At the r2SCAN meta-GGA level, CdZnIn$_{4}$O$_{8}$ (space group R3m, rhombohedral) shows a d$_{NN}$(Zn–O) of 2.09 Å, a d$_{NN}$(In–O) of 2.10 Å and a d$_{NN}$(Cd–O) of 2.16 Å.
According to r2SCAN meta-GGA, Hf3Zr3CoAs2 (space group P-62m) has a d$_{NN}$(Hf–Co) of 2.54 Å and a d$_{NN}$(Zr–As) of 2.87 Å.
According to r2SCAN+rVV10, Tl$_{2}$SbCl$_{6}$ (space group Fm$\bar{3}$m, cubic) has a d$_{NN}$(Sb–Cl) of 2.51 Å and a d$_{NN}$(Tl–Cl) of 3.51 Å.
At the r2SCAN+rVV10 level, FrPb$_{2}$Cl$_{5}$ (space group I4/mcm, tetragonal) shows a d$_{NN}$(Pb–Cl) of 2.78 Å and a d$_{NN}$(Fr–Cl) of 3.60 Å.
At the r2SCAN meta-GGA level, Li$_{5}$ScCl$_{8}$ (space group Cmmm, orthorhombic) shows a d$_{NN}$(Li–Cl) of 2.48 Å and a d$_{NN}$(Sc–Cl) of 2.48 Å.
At the r2SCAN meta-GGA level, AcAg(SeO$_{4}$)$_{2}$ (space group P$\bar{1}$, triclinic) shows a d$_{NN}$(Se–O) of 1.64 Å, a d$_{NN}$(Ag–O) of 2.48 Å and a d$_{NN}$(Ac–O) of 2.62 Å.
At the r2SCAN+rVV10 level, KBa2USe5 (space group Immm) shows a d$_{NN}$(U–Se) of 2.66 Å, a d$_{NN}$(Ba–Se) of 3.19 Å and a d$_{NN}$(K–Se) of 3.89 Å.
According to r2SCAN meta-GGA, Zr$_{4}$CuP (space group P4/mcc, tetragonal) has a distance between nearest copper atoms of 2.68 Å, a distance between nearest phosphorus atoms of 2.68 Å and a d$_{NN}$(Zr–P) of 2.77 Å.
According to r2SCAN meta-GGA, Ca8Sn2Ge (space group C2/m) has a d$_{NN}$(Ca–Ge) of 3.09 Å and a d$_{NN}$(Ca–Sn) of 3.24 Å.
According to r2SCAN meta-GGA, CrPd12Au3 (space group P4/mmm) has a d$_{NN}$(Cr–Pd) of 2.72 Å, a distance between nearest palladium atoms of 2.72 Å and a d$_{NN}$(Pd–Au) of 2.79 Å.
According to r2SCAN+rVV10, K$_{2}$As$_{2}$P (space group Fmmm, orthorhombic) has a d$_{NN}$(As–P) of 2.28 Å, a d$_{NN}$(K–As) of 3.39 Å and a d$_{NN}$(K–P) of 3.39 Å.
According to r2SCAN+rVV10, PmPaSe$_{4}$ (space group C2/m, monoclinic) has a d$_{NN}$(Pa–Se) of 2.73 Å and a d$_{NN}$(Pm–Se) of 2.92 Å.